Calculated properties

Crystal & Case & Theory & Remark & log10 of the pre-exponential factor for the reaction from the adsorbed state in s⁻¹ at 250 °C & log10 of the surface reaction rate constant relative to the adsorbed state, k in s⁻¹, T = 250 °C \\
\hline
bare Ru(0001) & reaction [C5H14NSi]* + HfCp2Me2 → Me* + [C5H14NSi]Hf(C5H5)2Me* (HfCp2Me2 = bis(cyclopentadienyl)dimethylhafnium) at a full inhibitor layer of (dimethylamino)trimethylsilane (bound by SiMe3(NMe2) → SiC5H14N* + ½ H2; 1.9 per nm²), 1.57 nm² cell, gas at 10 Pa & transition-state theory on r2SCAN+rVV10 & not checked against measurements; from a constrained structure, not a true saddle; with estimated vibrations & 10.6 & 0.6 \\